Calculated properties

We ran MS-B86bl on Ta7Co [Im-3m] and found that its volume is 17 Å³ per atom. When C2H7N3S2 [P-1] is calculated with HSE06+D3(BJ), the volume is 10 Å³ per atom.